Calculated properties

Calculations on the gas-phase oxidative addition Rh(Me-amd)(CO)2 + H2O → RhH(Me-amd)(OH)(CO)2 (Me-amd: N,N'-dimethylacetamidinate) with transition-state theory with Eckart tunneling on ωB97M-V//ωB97X-D3(BJ) (remark: this method missed its lab check on rates; may be far slower at low pressure) yield a log₁₀ of the rate coefficient in cm³ molecule⁻¹ s⁻¹ at 100 °C in the high-pressure limit of -38.4, a log₁₀ of the rate coefficient in cm³ molecule⁻¹ s⁻¹ at 200 °C in the high-pressure limit of -33.2, a log₁₀ of the rate coefficient in cm³ molecule⁻¹ s⁻¹ at 300 °C in the high-pressure limit of -29.7 and a log₁₀ of the rate coefficient in cm³ molecule⁻¹ s⁻¹ at 400 °C in the high-pressure limit of -27.2. With transition-state theory with Eckart tunneling on ωB97M-V//ωB97X-D3(BJ), we obtain for the gas-phase oxidative addition Ir(EtCp)(CO) + CH4 → IrH(EtCp)(CH3)(CO) (remark: this method missed its lab check on rates; needs a change of spin, so may be far slower; may be far slower at low pressure; a path in another spin may be far faster; strong spin-orbit coupling is left out) a log₁₀ k$_{∞}$ at 100 °C (triplet PES, k$_{∞}$ in cm³ molec⁻¹ s⁻¹) of -33.0, a log₁₀ k$_{∞}$ at 200 °C (triplet PES, k$_{∞}$ in cm³ molec⁻¹ s⁻¹) of -28.7, a log₁₀ k$_{∞}$ at 300 °C (triplet PES, k$_{∞}$ in cm³ molec⁻¹ s⁻¹) of -25.8 and a log₁₀ k$_{∞}$ at 400 °C (triplet PES, k$_{∞}$ in cm³ molec⁻¹ s⁻¹) of -23.7. With transition-state theory with Eckart tunneling on r2SCAN-D4//ωB97X-D3(BJ), we obtain for the gas-phase oxidative addition PtCl2(CO) + HF → PtHCl2F(CO) (remark: the same calculation in ωB97M-V missed its lab check on rates; may be far slower at low pressure) a log₁₀ of the rate coefficient in cm³ molecule⁻¹ s⁻¹ at 100 °C in the high-pressure limit of -24.7, a log₁₀ of the rate coefficient in cm³ molecule⁻¹ s⁻¹ at 200 °C in the high-pressure limit of -22.2, a log₁₀ of the rate coefficient in cm³ molecule⁻¹ s⁻¹ at 300 °C in the high-pressure limit of -20.6 and a log₁₀ of the rate coefficient in cm³ molecule⁻¹ s⁻¹ at 400 °C in the high-pressure limit of -19.4. Calculations on the homogeneous gas reaction in which InCl$_{3}$ and SiF$_{4}$ swap ligands to yield InCl$_{2}$F and SiClF$_{3}$ with transition-state theory with Eckart tunneling on r2SCAN-D4//ωB97X-D3(BJ) (remark: not checked against measurements; part of the path wasn't followed, so the barrier may be higher) yield a log₁₀ of the rate coefficient in cm³ molecule⁻¹ s⁻¹ at 100 °C in the high-pressure limit of -23.4, a log₁₀ of the rate coefficient in cm³ molecule⁻¹ s⁻¹ at 200 °C in the high-pressure limit of -20.5, a log₁₀ of the rate coefficient in cm³ molecule⁻¹ s⁻¹ at 300 °C in the high-pressure limit of -19.2 and a log₁₀ of the rate coefficient in cm³ molecule⁻¹ s⁻¹ at 400 °C in the high-pressure limit of -18.4. Calculations on the gas-phase proton-transfer ligand exchange between VOCl3 and (CH3)2NNH2 forming VO(CH3N(CH3)NH)Cl2 + HCl with transition-state theory with Eckart tunneling on ωB97M-V//ωB97X-D3(BJ) (remark: this method missed its lab check on rates; overstated, as the saddle lies below the reactants) yield a log₁₀ of the rate coefficient in cm³ molecule⁻¹ s⁻¹ at 100 °C in the high-pressure limit of -14.7, a log₁₀ of the rate coefficient in cm³ molecule⁻¹ s⁻¹ at 200 °C in the high-pressure limit of -14.9, a log₁₀ of the rate coefficient in cm³ molecule⁻¹ s⁻¹ at 300 °C in the high-pressure limit of -15.1 and a log₁₀ of the rate coefficient in cm³ molecule⁻¹ s⁻¹ at 400 °C in the high-pressure limit of -15.1. With transition-state theory with Eckart tunneling on PBE0-D3(BJ)//ωB97X-D3(BJ), we obtain for the gas-phase oxidative addition NiCl2 + CH4 → NiH(CH3)Cl2 (remark: the same calculation in ωB97M-V missed its lab check on rates; needs a change of spin, so may be far slower; may be far slower at low pressure; a path in another spin may be far faster) a log₁₀ k$_{∞}$ at 100 °C (triplet PES, k$_{∞}$ in cm³ molec⁻¹ s⁻¹) of -47.3, a log₁₀ k$_{∞}$ at 200 °C (triplet PES, k$_{∞}$ in cm³ molec⁻¹ s⁻¹) of -39.4, a log₁₀ k$_{∞}$ at 300 °C (triplet PES, k$_{∞}$ in cm³ molec⁻¹ s⁻¹) of -34.2 and a log₁₀ k$_{∞}$ at 400 °C (triplet PES, k$_{∞}$ in cm³ molec⁻¹ s⁻¹) of -30.5. With transition-state theory with Eckart tunneling on PBE0-D3(BJ)//ωB97X-D3(BJ), we obtain for the gas-phase protolysis Nb((CH3)3CN)(N(CH3)2)3 + (CH3)2NNH2 → Nb(CH3N(CH3)NH)((CH3)3CN)(N(CH3)2)2 + HN(CH3)2 (remark: the same calculation in ωB97M-V missed its lab check on rates) a log₁₀ of the rate coefficient in cm³ molecule⁻¹ s⁻¹ at 100 °C in the high-pressure limit of -19.2, a log₁₀ of the rate coefficient in cm³ molecule⁻¹ s⁻¹ at 200 °C in the high-pressure limit of -18.7, a log₁₀ of the rate coefficient in cm³ molecule⁻¹ s⁻¹ at 300 °C in the high-pressure limit of -18.3 and a log₁₀ of the rate coefficient in cm³ molecule⁻¹ s⁻¹ at 400 °C in the high-pressure limit of -18.0. Calculations on the gas-phase ligand exchange Ta((CH3)3CN)(N(CH3)2)3 + Al(CH3)3 → Ta((CH3)3CN)(N(CH3)2)2(CH3) + Al(N(CH3)2)(CH3)2 with transition-state theory with Eckart tunneling on ωB97M-V//ωB97X-D3(BJ) (remark: not checked against measurements; overstated, as the saddle lies below the reactants; the pair may be trapped as a complex) yield a log₁₀ of the rate coefficient in cm³ molecule⁻¹ s⁻¹ at 100 °C in the high-pressure limit of -14.6, a log₁₀ of the rate coefficient in cm³ molecule⁻¹ s⁻¹ at 200 °C in the high-pressure limit of -15.1, a log₁₀ of the rate coefficient in cm³ molecule⁻¹ s⁻¹ at 300 °C in the high-pressure limit of -15.4 and a log₁₀ of the rate coefficient in cm³ molecule⁻¹ s⁻¹ at 400 °C in the high-pressure limit of -15.6. Calculations on the gas-phase addition MoO2(acac)2 + BCl3 → MoO(BCl2O)(acac)2Cl (acac: acetylacetonate) with transition-state theory with Eckart tunneling on PBE0-D3(BJ)//ωB97X-D3(BJ) (remark: not checked against measurements; overstated, as the saddle lies below the reactants; may be far slower at low pressure) yield a log₁₀ of the rate coefficient in cm³ molecule⁻¹ s⁻¹ at 100 °C in the high-pressure limit of -15.0, a log₁₀ of the rate coefficient in cm³ molecule⁻¹ s⁻¹ at 200 °C in the high-pressure limit of -15.2, a log₁₀ of the rate coefficient in cm³ molecule⁻¹ s⁻¹ at 300 °C in the high-pressure limit of -15.4 and a log₁₀ of the rate coefficient in cm³ molecule⁻¹ s⁻¹ at 400 °C in the high-pressure limit of -15.5. Calculations on the gas-phase reaction Ru(C2H5)Cp(CO)2 + SiH(OSiH3)3 → RuH(C2H5)(CO)2 + Si(OSiH3)3(cyclo[CHCHCHCHCH]) (second reactant: a molecular model of a hydride; surface modeled: silica) with transition-state theory with Eckart tunneling on r2SCAN-D4//ωB97X-D3(BJ) (remark: not checked against measurements) yield a log₁₀ of the rate coefficient in cm³ molecule⁻¹ s⁻¹ at 100 °C in the high-pressure limit of -41.6, a log₁₀ of the rate coefficient in cm³ molecule⁻¹ s⁻¹ at 200 °C in the high-pressure limit of -36.4, a log₁₀ of the rate coefficient in cm³ molecule⁻¹ s⁻¹ at 300 °C in the high-pressure limit of -33.0 and a log₁₀ of the rate coefficient in cm³ molecule⁻¹ s⁻¹ at 400 °C in the high-pressure limit of -30.5. With transition-state theory with Eckart tunneling on ωB97M-V//ωB97X-D3(BJ), we obtain for the homogeneous gas reaction in which TiHI$_{3}$ and SiH$_{4}$ swap ligands to yield TiH$_{2}$I$_{2}$ and SiH$_{3}$I (remark: not checked against measurements) a log₁₀ of the rate coefficient in cm³ molecule⁻¹ s⁻¹ at 100 °C in the high-pressure limit of -25.0, a log₁₀ of the rate coefficient in cm³ molecule⁻¹ s⁻¹ at 200 °C in the high-pressure limit of -22.6, a log₁₀ of the rate coefficient in cm³ molecule⁻¹ s⁻¹ at 300 °C in the high-pressure limit of -21.1 and a log₁₀ of the rate coefficient in cm³ molecule⁻¹ s⁻¹ at 400 °C in the high-pressure limit of -20.0. Calculations on the gas-phase protolysis SnCl2 + HBr → SnBrCl + HCl with transition-state theory with Eckart tunneling on CCSD(T)//ωB97X-D3(BJ) (remark: the same calculation in ωB97M-V missed its lab check on rates; overstated, as the saddle lies below the reactants; its basis overbinds saddles with such heavy atoms, so the barrier is probably too low) yield a log₁₀ of the rate coefficient in cm³ molecule⁻¹ s⁻¹ at 100 °C in the high-pressure limit of -11.8, a log₁₀ of the rate coefficient in cm³ molecule⁻¹ s⁻¹ at 200 °C in the high-pressure limit of -12.0, a log₁₀ of the rate coefficient in cm³ molecule⁻¹ s⁻¹ at 300 °C in the high-pressure limit of -12.1 and a log₁₀ of the rate coefficient in cm³ molecule⁻¹ s⁻¹ at 400 °C in the high-pressure limit of -12.2. With transition-state theory with Eckart tunneling on ωB97M-V//ωB97X-D3(BJ) (ωB97X-V for some structures), we obtain for the vapor-phase oxidative addition (OA) step Ru(C$_{6}$H$_{6}$) + CH$_{4}$ → RuH(C$_{6}$H$_{6}$)(CH$_{3}$) (remark: this method missed its lab check on rates; spin-contaminated; a lower saddle may exist; needs a change of spin, so may be far slower; a far lower saddle may exist; may be far slower at low pressure; a path in another spin may be far faster) a log10 k (k in cm³ molecule⁻¹ s⁻¹, 100 °C, singlet path, high-pressure limit) of -15.4, a log10 k (k in cm³ molecule⁻¹ s⁻¹, 200 °C, singlet path, high-pressure limit) of -14.8, a log10 k (k in cm³ molecule⁻¹ s⁻¹, 300 °C, singlet path, high-pressure limit) of -14.4 and a log10 k (k in cm³ molecule⁻¹ s⁻¹, 400 °C, singlet path, high-pressure limit) of -14.0. With transition-state theory with Eckart tunneling on PW6B95-D3(BJ)//ωB97X-D3(BJ), we obtain for the homogeneous gas reaction in which SiHCl$_{2}$CH$_{2}$CH$_{3}$ and Zn(C$_{2}$H$_{5}$)$_{2}$ swap ligands to yield SiHCl(CH$_{2}$CH$_{3}$)$_{2}$ and Zn(C$_{2}$H$_{5}$)Cl (remark: not checked against measurements) a log₁₀ of the rate coefficient in cm³ molecule⁻¹ s⁻¹ at 100 °C in the high-pressure limit of -27.4, a log₁₀ of the rate coefficient in cm³ molecule⁻¹ s⁻¹ at 200 °C in the high-pressure limit of -25.0, a log₁₀ of the rate coefficient in cm³ molecule⁻¹ s⁻¹ at 300 °C in the high-pressure limit of -23.4 and a log₁₀ of the rate coefficient in cm³ molecule⁻¹ s⁻¹ at 400 °C in the high-pressure limit of -22.2. Calculations on the vapor-phase oxidative addition (OA) step Ir(CH$_{2}$CHCH$_{2}$)(CO)$_{2}$ + H$_{2}$O → IrH(CH$_{2}$CHCH$_{2}$)(OH)(CO)$_{2}$ with transition-state theory with Eckart tunneling on PW6B95-D3(BJ)//ωB97X-D3(BJ) (remark: the same calculation in ωB97M-V missed its lab check on rates; may be far slower at low pressure) yield a log₁₀ of the rate coefficient in cm³ molecule⁻¹ s⁻¹ at 100 °C in the high-pressure limit of -34.8, a log₁₀ of the rate coefficient in cm³ molecule⁻¹ s⁻¹ at 200 °C in the high-pressure limit of -30.4, a log₁₀ of the rate coefficient in cm³ molecule⁻¹ s⁻¹ at 300 °C in the high-pressure limit of -27.4 and a log₁₀ of the rate coefficient in cm³ molecule⁻¹ s⁻¹ at 400 °C in the high-pressure limit of -25.3. Calculations on the gas-phase oxidative addition Ru(acac)2(CO) + CH3CH2I → Ru(C2H5)(acac)2I(CO) (acac: acetylacetonate) with transition-state theory with Eckart tunneling on PW6B95-D3(BJ)//ωB97X-D3(BJ) (remark: the same calculation in ωB97M-V missed its lab check on rates; part of the path wasn't followed, so the barrier may be higher; may be far slower at low pressure; backside and radical paths weren't searched) yield a log₁₀ of the rate coefficient in cm³ molecule⁻¹ s⁻¹ at 100 °C in the high-pressure limit of -27.6, a log₁₀ of the rate coefficient in cm³ molecule⁻¹ s⁻¹ at 200 °C in the high-pressure limit of -25.0, a log₁₀ of the rate coefficient in cm³ molecule⁻¹ s⁻¹ at 300 °C in the high-pressure limit of -23.3 and a log₁₀ of the rate coefficient in cm³ molecule⁻¹ s⁻¹ at 400 °C in the high-pressure limit of -22.1.